intermetallic MgAg (10-10) surface in #166, d_slab = 6.1 Å by PBE -> electron work function 3.7 eV
Ta2C, (10-10) film, about 8 Å thick, with Nb for the outermost Ta by LDA -> electron work function 3.0 eV
Sn2Si3C4Ge (11-20) surface in #160, d_slab = 6.8 Å by r2SCAN -> electron work function 4.5 eV
intermetallic FeCoNi2 (110) surface in #47, d_slab = 8.0 Å by PBE -> electron work function 5.1 eV
CuSe (copper selenide) in #59, two-dimensional (2D) nanosheet, 3L by r2SCAN+rVV10 -> electron work function 5.1 eV
intermetallic MgAg2 (001) surface in #63, d_slab = 4.8 Å by PBE (remark: doubtful: the k-mesh, or the interpolation on it, may be too coarse) -> electron work function 4.0 eV
CoNi2Si6 (cobalt nickel silicide) in #71, (100) surface, d_slab = 3.8 Å by r2SCAN -> electron work function 4.7 eV
TaNbN2 in Imm2, (100) surface, 7.4 Å film by r2SCAN -> electron work function 4.4 eV